First-principles data

Crystal, Space group, System, Theory, Remark, Result
Sc2TiBiO6, "R3, #146", -, GGA-PBEsol, -, cell parameter a 5.454 Å; lattice parameter c 14.33 Å; density 5.975 g/cc; average nearest-neighbor distance 2.038 Å
cubic CsCdCl3, "Pm-3m, #221", -, RPBE, -, GH 11.64 GPa; E_Hill 29.98 GPa; elastic stiffness c11 39.14 GPa; elastic stiffness c12 15.70 GPa; elastic stiffness c44 11.59 GPa
zinc-blende Sn0.5Ge0.5, -, -, PET-MAD-S 1.6 (machine-learned potential), without LO-TO splitting, ω_max(Γ) 227 cm⁻¹
FeNb2VO8, "Imm2, #44", -, PBE+U, -, atomic volume 11.6 A^3/atom
BaSrHf2O6, Fm-3m, -2.4% biaxial strain in the (001) plane, r²SCAN, -, "calculated direct gap Eg,dir 4.211 eV"
NbWS2Se2, -, "two-dimensional crystal, -1% uniaxial strain along the shortest lattice vector", GGA-PBE, -, calculated bandgap energy 0.00 eV
ordered Sn0.5Si0.5O2, "Pmn21, #31", "(100) in-plane biaxial strain of +1.5%, no out-of-plane cell relaxation", GGA-PBEsol, -, static εr 13.7
In4PAsSb2, P3m1, -, GGA-PBEsol, -, wavenumber of the lowest-lying optical phonon at the Brillouin zone centre (negative if imaginary) 26.92 cm⁻¹
ScSn2TaO6, Pmm2, -, LDA, doubtful: it includes the strain energy of another functional's geometry, ΔEf -2.70 eV/atom
rock-salt BaSe, "Fm-3m, #225", "(001) in-plane biaxial strain of +1.5%, no out-of-plane cell relaxation", r²SCAN+D3(BJ), -, strain energy 4.520 meV/atom; ⟨σ∥⟩ (tension positive) 1.464 GPa
Fe4Co3Pt, P4/mmm, +2% biaxial strain in the (100) plane, GGA-PBE, -, total magnetic moment per atom 2.14 Bohr magnetons per atom
Ag2CuAl, "P4/mmm, #123", P = 8 GPa, MACE-MPA-0 (machine-learned potential), -, wavenumber of the lowest-lying optical phonon at the Brillouin zone centre (negative if imaginary) 102.1 cm⁻¹